DFT results

According to r²SCAN, Te-substituted SnO2 (P42/mnm, Sn-site dopant fraction x = 4.17%, N_Te = 1.1×10²¹ cm⁻³) (periodically repeated neutral dopants, lattice constants fixed at the undoped r2SCAN values, no SOC) (remark: not checked against measurements) has a shift of the valence band edge on doping (aligned at the host's cores) of -0.025 eV, a spectral weight kept by the valence band edge of 99 % and a share of the valence band edge on Te of 0.0 %.